DFT results

1. Ca1 Cl2 Cs2 I2 (I4/mmm, no. 139): vdW-DF3-opt2 (remark: doubtful: the cell and its end members may not have kept one structure) energy of mixing ΔE_mix (reference states: Cs₂CaI₄ and Cs₂CaCl₄, both in space group I4/mmm) 87.06 meV atom⁻¹